DFT results

[r2SCAN] wurtzite GaN (P63mc), Mn on Ga's site next to interstitial Be, charge +1, Cs symmetry, local vibrational mode: the 5th highest of 7, in a phonon gap (remark: its lab check passed, but had no case like this): harmonic wavenumber = 477 cm-1, harmonic wavenumber (¹⁵N in place of ¹⁴N at an N 1.73 Å from the defect's Be) = 474 cm-1
[HISS + transition-state theory with a kT/h prefactor] Ge dangling bond backed by two Ge atoms and one Si atom near the interface of SiO₂ on Si₀.₂₅Ge₀.₇₅(001) at its own lattice constant, 0.5 Å into the Si0.25Ge0.75 from interface 2, total charge 0, reaction: Ge• + HF → Ge-F + H (remark: one path at one site in one model; the released atom ends up bonded, not free; not checked against measurements): log10 of the zero-point-corrected forward rate per second (at 125 °C) = -4.0, log10 of the zero-point-corrected forward rate per second (at 400 °C) = 3.1, log10 of the zero-point-corrected reverse rate per second (at 125 °C) = -7.4, log10 of the zero-point-corrected reverse rate per second (at 400 °C) = 1.1
[r2SCAN] Ta₅N₆ (P6₃/mcm), diffusion of interstitial calcium: Bader charge of Ca (in the lowest state) = 1.34 e, magnetic moment of Ca (in the lowest state) = 0 μB, relaxation volume (in the lowest state) = 10.9 Å³, shortest Ca-N distance (in the lowest state) = 2.25 Å
[LC-ωPBE-D3(BJ)/SMD//B3LYP-D4] the aqueous cleavage of the Si-H bond of Si(OSiH3)(SiH3)2-H (a cluster model of silicon's native oxide) by HF2⁻, 3 further explicit waters, etchant at 1 mol/L, associative path (remark: this method missed its lab check; no saddle was found, so a constrained structure stands in for it): Gibbs energy of the first transition state relative to the separated reactants (Si-F forms, 25 °C) = 34.8 kJ/mol
[r²SCAN molecular dynamics] initially bare cubic TaN(100), then modified (added Cl: 2.6 per nm²), recoil ejection of Cl from the surface, PKA: outermost Cl with 1 Cl–Ta bond to the surface, direction: outward normal, cell: 0.77 nm², temperature: 0 K (remark: not checked against measurements): outward kinetic energy left to the Cl once it has escaped (estimated after a recoil of 6.755 eV) = 2.21 eV
[DD-RSH-CAM] rhombohedral BTO, erbium replacing titanium: distance from the Er atom to its nearest neighbour, O (charge +1) = 2.15 Å, displacement of the Er atom from the lattice site (charge +1) = 0.21 Å, distance from the Er atom to its nearest neighbour, O (charge -1) = 2.18 Å, displacement of the Er atom from the lattice site (charge -1) = 0.13 Å
[r2SCAN] amorphous GaZnO_x (Ga/Zn = 5/1), Ga atom (bonded to 5 O; 3.34 Å from the defect) at interstitial H (charge +1; as a hydroxyl; nearest metals Ga at 2.4 Å, Ga at 2.5 Å, Ga at 2.9 Å, Ga at 3.0 Å and Ga at 3.0 Å) (remark: not checked against measurements; a learned potential made the glass; without the cell's charged background, about 0.2 eV higher per unit of positive charge; with the core hole its sign may differ): initial-state Ga 1s binding-energy shift (relative to its element's mean in the defect-free film) = -0.14 eV, initial-state Ga 1s binding-energy shift (relative to the same atom without the defect) = 0.24 eV
[harmonic transition-state theory on optB88-vdW//rev-vdW-DF2] surface reaction Al(C₂H₅)₂Cl_ads → Al(C₂H₅)₂_ads + Cl_ads on RuAl(110), Al/Ru termination (remark: the same calculation in rev-vdW-DF2 missed its lab check on barriers): log10 of the forward rate constant in s⁻¹ (200 °C) = 10.4, log10 of the forward rate constant in s⁻¹ (300 °C) = 10.9, log10 of the forward rate constant in s⁻¹ (400 °C) = 11.2, log10 of the backward rate constant in s⁻¹ (300 °C, per site at unit coverages) = 11.6, log10 of the reaction probability per collision from the gas (300 °C) = 0.0
[r²SCAN+rVV10 with PBEsol's Born charges and ε∞] perovskite SrZrO3 with 4 Sn for Zr in 8 formula units, one quasi-random cell, stress-free, space group P-1, pseudocubic axes a ≤ b ≤ c, single domain at 0 K and fixed strain (remark: this method missed its lab check): mean static permittivity = 22.4, static permittivity along a = 23.2, static permittivity along b = 22.2, static permittivity along c = 21.8
[PBEsol] a-InGaZnO₄ with 6.9 surface OH sites per nm², band of the O-H stretch of hydrogen-bonded OH bonded to Ga and In (one mode per cell) at the reacting site after the step O-GaMe2* + H2O → O-GaMe(OH)* + CH4 (earlier: GaMe3 binds at O-H and loses Me as CH4), 1.2 nm² supercell (remark: such values missed their lab check in r2SCAN+rVV10; one small patch, and a learned potential made the glass; the product may have lower forms): harmonic wavenumber = 3256 cm-1
[r2SCAN] BN (F-43m), interstitial Si (remark: the guest may have taken a host atom's site): distance from the Si atom to its nearest neighbour, N (charge +1) = 1.70 Å, distance from the Si atom to its nearest neighbour, N (charge -1) = 1.72 Å
[r2SCAN] TiSi₂ (titanium disilicide) (Cmcm), suspended (110)-oriented film, 1.14 nm in thickness,, 20-atomic-layer slab with two Si-terminated surfaces, each cleaved 0.40 Å above the underlying Si layer: density of states at the Fermi level = 0.447 states/(eV atom)
[r2SCAN] Al-substituting Co at the [001] symmetric tilt Σ5 (210) grain boundary in CsCl-type NiAl, one solute per 0.73 nm² of boundary area (remark: not checked against measurements): segregation energy from a substitutional site in bulk NiAl (negative if bound) (most stable site) = -0.30 eV
[rev-vdW-DF2//r²SCAN+rVV10] α-cristobalite SiO2(101) with 4.9 single silanols per nm², etch step (*CH2)2(*O)SiF + H2O(g) → (*CH2)2SiF(OH) + *OH (H2O breaking the Si-O back bond; CH2 in place of two of the site's O neighbours), 1.63 nm² cell (remark: not checked against measurements): adsorption energy before reaction (negative if bound) = -0.66 eV, reaction energy (from the separated reactants to the product) = 0.32 eV, reaction energy (from the separated reactants to the product, at the best site found) = 0.24 eV
[r²SCAN-D4//ωB97X-D3(BJ)] prereaction complex for the ligand exchange GeCl(CH₃)₃(g) + Al(CH₃)₃(g) → Ge(CH₃)₄(g) + Al(CH₃)₂Cl(g), multiplicity = 1 (remark: not checked against measurements): enthalpy at 298 K relative to the separated reactants = -42.7 kJ/mol
[HSE06 ΔSCF on r²SCAN+rVV10 geometries] hydroxyl-covered hexagonal La₂O₃(0001) bearing 10.0 OH groups per square nanometer, O atom (in C3H8AlO2; bonded to H and Al; accepting an H bond from O) of the adsorbed product of the step O-AlMe(OiPr)* + H2O → O-Al(OH)(OiPr)* + CH4 (earlier: AlMe2(OiPr) monomer binds at O-H and loses Me as CH4), 0.83 nm⁻² coverage (remark: its lab check passed, but had no case like this; one of several forms of this termination; the surface is metastable, as it has a lower form; the product may have lower forms; a little less sure, as it converged slowly): core-level O 1s binding energy (from the vacuum level of the adsorbate-free surface, calibrated to one measured line) = 535.74 eV
[r2SCAN] amorphous InGaO_x (In/Ga = 1/5), O atom (bonded to 3 Ga at 1.85 to 1.93 Å) (the higher in coupling of 2 such), quenched structure 8, no defects (remark: such values missed their lab check; a learned potential made the glass): quadrupole coupling C_Q of ¹⁷O = 5.98 MHz, field-gradient asymmetry η = 0.20
[HSE06] wurtzite aluminum nitride (P6₃mc), palladium replacing aluminum, charge -1, spin 1, about Cs symmetry, nucleus: Al with 4 N at 1.81 to 1.90 Å, 3.16 Å from the atom with the most spin, mean of 2 alike (remark: the isotropic part lacks core polarization): principal ²⁷Al hyperfine value (smallest in size) = 1.64 MHz, principal ²⁷Al hyperfine value (middle in size) = 1.82 MHz, principal ²⁷Al hyperfine value (largest in size) = 3.56 MHz
[HSE06 ΔSCF] Si₃N₄ on polar-face Al₀.₂₅Ga₀.₇₅N, Si atom (bonded to 4 N at 1.68 to 1.85 Å; 2.4 Å from the defect's centre; 1.6 Å into the amorphous Si3N4 from the interface at the N face (000-1) of Al0.25Ga0.75N) at an N vacancy (charge +3; 0.8 Å into the Al0.25Ga0.75N from the interface at the N face (000-1) of Al0.25Ga0.75N) in a stack (remark: atoms' shifts narrowly missed their lab check; one small model of the interface; the frozen core made Si's shifts 12% too large in test molecules): core-level Si 2p binding-energy shift (relative to the same atom without the defect) = 1.63 eV
[ωB97M-V/SMD//B3LYP-D4] the second transition state in the aqueous cleavage of the Si-O bond of Si(NH2)3-OSiH3 (a cluster model of silicon oxynitride) by HF with HCl, 3 further explicit waters, etchant at 1 mol/L, its parts already together, associative path; at this point: Si-O forms: Si-O Wiberg bond order (bond to the leaving group) = 0.68, intrinsic atomic orbital charge on the central Si = 1.83 e, intrinsic atomic orbital charge on the leaving O = -1.01 e, Si-O Wiberg bond order (forming bond) = 0.11
[r2SCAN] amorphous InZnO_x (In/Zn = 5/1), O atom (bonded to 4 In; 3.04 Å from the defect) at an O vacancy holding two H (charge 0; as two H on metals; the missing O was bonded to 2 In and 1 Zn; nearest metals Zn at 1.9 Å, In at 2.2 Å, In at 2.4 Å, Zn at 3.2 Å and In at 3.4 Å) (remark: such values missed their lab check; a learned potential made the glass; the structure isn't a minimum in HSE06): quadrupole coupling C_Q of ¹⁷O = 2.13 MHz, field-gradient asymmetry η = 0.81
[HSE06] rutile tin dioxide, calcium replacing tin, most stable geometry for each charge state (remark: the supercell may bias an open shell's anisotropy; not checked against measurements): change in formation energy at a hydrostatic volume change of -1.5% (charge -1, Fermi level at the valence band top) = 244 meV, change in formation energy at a hydrostatic volume change of +1.5% (charge -1, Fermi level at the valence band top) = -242 meV, change in formation energy at -2% biaxial strain in the (001) plane (charge -1, Fermi level at the valence band top) = 406 meV, change in formation energy at +2% biaxial strain in the (001) plane (charge -1, Fermi level at the valence band top) = -375 meV, change in formation energy at -1% strain under uniaxial stress along [100] (charge -1, Fermi level at the valence band top) = 40 meV, change in formation energy at +1% strain under uniaxial stress along [100] (charge -1, Fermi level at the valence band top) = -41 meV
[r²SCAN+rVV10] hydroxylated (-111) face of monoclinic-phase HfO₂ with singly coordinated OH at 2.3 nm⁻² and bridging OH at 2.3 nm⁻², band of the antisymmetric C-F stretch of CF bonded to C and two F (the lower in wavenumber of 2 such; one mode per cell) at the reacting site after the step OH* + CF3COOH → O2CCF3* + H2O, 1.3 nm² supercell (remark: not checked against measurements; the product may have lower forms): infrared intensity (per cell, field normal to the surface) = 6.4 km/mol
[LAK ΔSCF on r²SCAN geometries] amorphous 3:1:1 indium-gallium-zinc oxide, Ga atom (neighbours O at 1.81, 1.82, 1.89 and 1.95 Å; nearest metal In at 3.00 Å), quenched structure 6, no defects (remark: not checked against measurements; a learned potential made the glass): core-level Ga 2p binding-energy shift (relative to its element's mean in the defect-free film) = 0.36 eV